- SiO2 (013) [P212121]: r²SCAN specific surface energy 2.04 J m⁻²; vs experiment: SiO2 (amorphous, fused silica): mean surface energy 0.3 J/m² (approximate, solid-vapour)
- CdGa3SnP5 (102) [P1]: r2SCAN+rVV10 (remark: may be polar) specific surface energy 1.07 J m⁻²
- CuBe2BS4 [I-42m], (103) surface: r²SCAN specific surface energy 0.80 J m⁻²
- YNbB4 (021) [Pmmm]: r²SCAN specific surface energy 2.16 J m⁻²
- Ag2ZnIn7 (110) [I4/mmm]: r²SCAN specific surface energy 0.53 J m⁻²
- ramsdellite-type TiO2 (100): r²SCAN specific surface energy 0.59 J m⁻²; vs experiment: TiO2 (rutile, P42/mnm): mean surface energy 2.2 J/m² (surface enthalpy)
- Zr2BeB3 (11-21) [P6/mmm]: r²SCAN specific surface energy 3.03 J m⁻²
- Cs2NaPt3RhTe6 (0001) [R-3m]: r2SCAN+rVV10 (remark: may be polar) specific surface energy 0.38 J m⁻²
- ReB3 [P63/mmc], (11-22) surface: r²SCAN specific surface energy 1.43 J m⁻²
- KSbTe2 (10-11) [R-3m]: r2SCAN+rVV10 specific surface energy 0.31 J m⁻²
- GeBr2 (01-18) [R-3m]: r2SCAN+D4 (remark: perhaps lowered by a distortion) specific surface energy 0.08 J m⁻²
- SnBi2Sb2 (0001) [P-3m1]: r²SCAN specific surface energy 0.16 J m⁻²
- Li2BeSnTe4 (110) [I-4]: r2SCAN+rVV10 specific surface energy 0.55 J m⁻²
- KTeO3 (111) [Fm-3m]: r²SCAN specific surface energy 0.41 J m⁻²
- Y4ZrRh2N (311) [C2/c]: GGA-PBEsol specific surface energy 1.40 J m⁻²
- Ag2HgGeTe3S (110) [Cm]: r2SCAN+rVV10 specific surface energy 0.37 J m⁻²
- CdZnSb3As (210) [P41]: r²SCAN specific surface energy 0.47 J m⁻²
- RbBiSb (40-1) [C2/m]: r²SCAN specific surface energy 0.23 J m⁻²
- Ra2GeO4 [Pnma], (010) surface: r²SCAN specific surface energy 0.71 J m⁻²
- LaScSb2 (10-14) [R-3m]: r²SCAN specific surface energy 0.55 J m⁻²
- YInO3 (0001) [R-3]: r2SCAN+rVV10 specific surface energy 1.54 J m⁻²
- AuSi2P3 (101) [Cc]: r2SCAN+rVV10 specific surface energy 0.80 J m⁻²
- Mg6B2N (0001) [P-6m2]: r²SCAN specific surface energy 0.69 J m⁻²
- Gd2Ir3Zn (02-21) [R-3m]: r²SCAN specific surface energy 1.82 J m⁻²